When ZrIrSb (F-43m) is calculated with r2SCAN+rVV10, the mass density is 10.71 g/cm³, the formation energy ΔE_cp relative to the most competing phases is -327 meV/atom and the atomization energy per atom is 6.55 eV atom⁻¹.

When As₄BrNaO₆ (P6/mmm, No. 191) is calculated with hybrid DFT (HSE06), the theoretical smallest direct band-gap energy E_g,dir is 4.54 eV.

When Y₂NiRu intermetallic (Pm3̄m, No. 221) is calculated with DFT (r2SCAN), the E_form is -0.35 eV atom⁻¹.

When La3Au4Ge4 (Pmmn) is calculated with DFT (PBEsol), the mass density is 10.19 g/cm³ and the N(E_F) is 0.52 per eV per atom.

When LiThSnSb (P4/nmm) is calculated with r2SCAN+rVV10, the mean atomic volume is 25.5 A^3/atom.

We ran our DFT code (PBEsol) on Si: silicon with 1 N and 1 H added, and 3 Si removed, in charge state −2, structure e98441 and found that its energy relative to the starting structure is -0.60 eV.

We ran r2SCAN+rVV10 on the (116) surface plane of TlCuI₂ (thallium copper iodide) (I4̄m2, No. 119) and found that its semilocal ionisation potential IP = E_vac − E_V is 5.16 eV and its E_vac − E_CBM (semilocal DFT) is 3.61 eV.

We ran VASP (PBEsol with hybrid band edges) on 1700 °C-grown diamond (C) B-doped to 10^20.37 cm⁻³ and found that its log₁₀ of the hole density in cm⁻³ is 19.10, its log₁₀(solubility/cm⁻³) is 19.76 and its supersaturation of the dopant is 0.462 eV.

We ran DFT (r2SCAN) on interstitial H in PaCu₄Al₈ intermetallic (I4/mmm, No. 139) and found that its E_b of one added H atom is -0.61 eV, its relaxation volume of one H interstitial is 1.9 Å^3 and its H-induced change in net cell magnetic moment (one atom added) is 0.00 μB.

When LiScO₂ (lithium scandium oxide) (I4₁/amd, No. 141) is calculated with DFT (r2SCAN), the mass density is 3.44 g/cm³, the formation energy ΔE_cp relative to the most competing phases is -68 meV/atom and the atomization energy per atom is 6.06 eV atom⁻¹.

We ran r2SCAN+rVV10 on KCuTe (P-6m2) and found that its mass density is 4.53 g/cm³, its formation energy ΔE_cp relative to the most competing phases is 10 meV/atom and its atomization energy per atom is 3.20 eV atom⁻¹.

When Ca₂Y₆S₇ (calcium yttrium sulfide) (Fm3̄m, No. 225) is calculated with r2SCAN+rVV10, the total magnetic moment per atom is 0.00 μB per atom.

We ran r2SCAN+rVV10 on PdHfF₆ (palladium hafnium fluoride) (R3̄, No. 148) and found that its total magnetic moment per atom is 0.00 μB per atom.

When DyMgCoNi₃ intermetallic (R3m, No. 160) is calculated with DFT (r2SCAN) (remark: 4f moments left out), the maximum on-site magnetic moment is 1.68 μB, the net magnetization is 0.32 T, the magnitude of the spin polarisation of the Fermi-level density of states is 12 % and the FM stabilisation energy against the most favourable competing order is 106 meV per magnetic atom.

When Na₂SnO₃ (sodium tin oxide) (C2/m, No. 12) is calculated with r2SCAN+rVV10, the mass density is 4.97 g/cm³, the formation energy ΔE_cp relative to the most competing phases is -118 meV/atom and the atomization energy per atom is 4.36 eV atom⁻¹.

When Cs₂CdSnO₄ (cesium cadmium tin oxide) (I4̄, No. 82) is calculated with DFT (r2SCAN), the E_form is -1.58 eV atom⁻¹.

When CePdBi intermetallic (P6₃/mmc, No. 194) is calculated with r2SCAN+rVV10, the mass density is 9.89 g/cm³, the formation energy ΔE_cp relative to the most competing phases is 77 meV/atom, the atomization energy per atom is 4.70 eV atom⁻¹ and the N(E_F) is 0.14 per eV per atom.

We ran HSE06 level and multiphonon plus radiative capture, with detailed balance on C in Al21Ga9In6N36 and found that its temperature of the DLTS peak is 689 K.

When Pt₂BeAl intermetallic (Fm3̄m, No. 225) is calculated with DFT (r2SCAN), the E_form is -0.83 eV atom⁻¹.

When MgBrCl (P-3m1) is calculated with r2SCAN+rVV10, the mean atomic volume is 25.4 A^3/atom.

We ran hybrid DFT (HSE06) on F₂TeTh (I4̄m2, No. 119) and found that its theoretical VBM–CBM gap is 3.50 eV.

When the (130) surface of LaBN2 (Cmc21) is calculated with r2SCAN+rVV10, the specific surface energy is 1.45 J m-2.

We ran DFT (r2SCAN) on Th₂Rh₂Pb intermetallic (P4/mbm, No. 127) and found that its E_form is -0.89 eV atom⁻¹.

We ran VASP (PBEsol with hybrid band edges) on sodium-doped SnS with a dopant concentration of 10^18.8 cm⁻³, grown at 375 °C and anion share 1 and found that its log₁₀ of the hole density in cm⁻³ is 18.93, its acceptor depth is 0.00140 eV, its log₁₀(solubility/cm⁻³) is 19.94 and its supersaturation of the dopant is -0.305 eV.

We ran DFT (r2SCAN) on Ba₂RhTaO₆ (barium rhodium tantalum oxide) (Fm3̄m, No. 225) and found that its formation energy ΔE_cp relative to the most competing phases is 17 meV/atom.

When the (10-10) surface of ThTc2 (P63/mmc) is calculated with DFT (PBE), the work function φ is 3.01 eV.

When Cl₄N₃Na₅ (C2/m, No. 12) is calculated with DFT (r2SCAN), the E_form is -1.40 eV atom⁻¹.

We ran our DFT code (PBE-D4) on SiO₂ (zeolite framework type AFI, T = 370 K, P = 3 bar) (SF6 alone) and found that its Q_st is 41.3 kJ mol⁻¹ and its intracrystal diffusional barrier is 0.842 RT.

We ran r2SCAN, with faces that PET-OMat relaxed and DFT didn't on Cu₂O₄S (Fddd, No. 70) (face: (0 1 0)) and found that its formation energy ΔE_f of a 5 nm nanocrystal, based on slabs optimized with a machine-learning force field alone is -0.956 eV atom⁻¹.

We ran DFT (r2SCAN) on NbNiB (niobium nickel boride) (Cmcm, No. 63) and found that its E_form is -0.59 eV atom⁻¹.

When the (110) surface plane of LiLa₂Os intermetallic (Fm3̄m, No. 225) is calculated with r2SCAN+rVV10, the specific surface energy is 0.94 J m-2.

When Ca₂S₄Si (Pnma, No. 62) (site: Ca2) is calculated with r2SCAN+U ΔSCF, scaled to measurement, the estimated energy of the first 4f–5d absorption band of Eu²⁺ is 2.45 eV.